{"formula": "PtBiSe", "sg": "Pmn21", "xc": "BEEF-vdW", "remark": "doubtful: the average over energy may be far from the value at the Fermi level itself, and can even change the other way", "density of states within about 0.4 eV of the Fermi level [states/eV per atom]": 0.468}
{"formula": "HfZrSbAs", "sg": "P-3m1", "xc": "r2SCAN", "lattice constant a [Å]": 3.919, "lattice constant c [Å]": 13.25, "density [g/cm³]": 8.789, "mean distance to the nearest neighbour [Å]": 2.737, "shortest distance between two atoms [Å]": 2.668}